When LaHf₂TaO₈ (space group I-4, #82) is calculated with MACE-MPA-0 (machine-learned potential), the heat of formation is -3.47 eV per atom.
When CaZn3O4 (space group P3m1) is calculated with DFT (PBEsol), the heat of formation is -1.78 eV per atom.
We ran DFT (PBEsol) on CdGePAs (space group R3m, #160) and found that its heat of formation is 0.10 eV per atom.
When Sr₂TiRuO₆ (space group I4/m, #87) is calculated with DFT (PBEsol), the heat of formation is -2.62 eV per atom.
When ZnGaAlO₄ (space group Imma, #74) is calculated with MACE-MPA-0+D3(BJ) (machine-learned potential), the heat of formation is -2.41 eV per atom.
We ran r²SCAN+D3(BJ)-ATM on ordered In₀.₅Ga₀.₅Te (space group P-6m2, #187) and found that its heat of formation is -0.42 eV per atom.
We ran MACE-MPA-0 (machine-learned potential) on K₂O₆IBr (space group Cm, #8) and found that its heat of formation is -1.00 eV per atom.
We ran DFT (PBE) on ZnSn3Te4 (space group Pm-3m) and found that its heat of formation is -0.22 eV per atom.
We ran MACE-MPA-0 (machine-learned potential) on CsLiH₄SO₅ (space group Cm, #8) and found that its heat of formation is -1.56 eV per atom.
When Co₃NiSi₄ (space group R3, #146) is calculated with DFT-LDA, the heat of formation is -0.72 eV per atom.
When Zr₄WC₅ (space group R-3m, #166) is calculated with DFT (PBE) (remark: doubtful: it includes the strain energy of another functional's geometry), the heat of formation is -0.73 eV per atom.
When GeSi₂N₄ (space group I-42d, #122) is calculated with DFT-LDA (remark: doubtful: it includes the strain energy of another functional's geometry), the heat of formation is -0.98 eV per atom.
When IrCu₂Al₆ (space group P2/m, #10) is calculated with PET-OMAD-S (machine-learned potential), the heat of formation is -0.25 eV per atom.
When ZnInAlO₄ (space group Imma, #74) is calculated with LAK (remark: doubtful: it includes the strain energy of another functional's geometry), the heat of formation is -2.36 eV per atom.
We ran DFT (PBEsol) on IrWO₅ (space group Amm2, #38) and found that its heat of formation is -1.44 eV per atom.
We ran PBE+U on Ca₂GdAu₁₄Sb (space group P3m1, #156) and found that its heat of formation is -0.42 eV per atom.
We ran r2SCAN meta-GGA on AgScPBr (space group R3m, #160) and found that its heat of formation is -1.10 eV per atom.
When Pb₆CdZnSe₈ (space group P2/m, #10) is calculated with PET-OMAD-S (machine-learned potential), the heat of formation is -0.49 eV per atom.
When LaSbSc2O6 (space group R32) is calculated with MACE-MPA-0 (machine-learned potential), the heat of formation is -2.99 eV per atom.
When Sc₂Ta₂Al₃ (space group P6/mmm, #191) is calculated with DFT (PBE) (remark: doubtful: it includes the strain energy of another functional's geometry), the heat of formation is -0.33 eV per atom.
We ran DFT (PBE) on FeCo₂Ni (space group P4/mmm, #123) and found that its heat of formation is -0.03 eV per atom.
When V2WTi2C5 (space group R-3m) is calculated with r²SCAN+rVV10 (remark: doubtful: it includes the strain energy of another functional's geometry), the heat of formation is -0.66 eV per atom.
We ran DFT (PBEsol) on Mn₃Sb (space group Pm-3m, #221) and found that its heat of formation is 0.07 eV per atom.
We ran PET-OMat-S (machine-learned potential) on Zr4As5P3 (space group Pm) and found that its heat of formation is -0.86 eV per atom.
We ran SevenNet-0 (machine-learned potential) on NiFe (space group Imma, #74) and found that its heat of formation is -0.04 eV per atom.
When EuSrZr₂O₆ (space group Cmmm, #65) is calculated with PBE+U, the heat of formation is -3.70 eV per atom.
We ran DFT (PBE) on MnP-type PdSi (space group Pnma) (remark: doubtful: it includes the strain energy of another functional's geometry) and found that its heat of formation is -0.53 eV per atom. When PdSi (Pnma) is measured, the formation enthalpy is -57.8 kJ/mol.
We ran DFT (PBEsol) on CuSn₂GeO₄ (space group Cm, #8) (remark: doubtful: it includes the strain energy of another functional's geometry) and found that its heat of formation is -0.86 eV per atom.
When WC-type VN is calculated with r2SCAN meta-GGA (remark: doubtful: it includes the strain energy of another functional's geometry), the heat of formation is -1.36 eV per atom. When VN (B1, Fm-3m) is measured, the formation enthalpy is -217.3 kJ/mol.
When PbHg₃Se₂Te₂ (space group Pm, #6) is calculated with DFT-LDA, the heat of formation is -0.15 eV per atom.
When Au₂CuIn₃Sn₆ (space group Cm, #8) is calculated with DFT (PBEsol), the heat of formation is -0.02 eV per atom.
When Sn3Ge3N8 (space group R-3m) is calculated with DFT (PBE), the heat of formation is 0.27 eV per atom.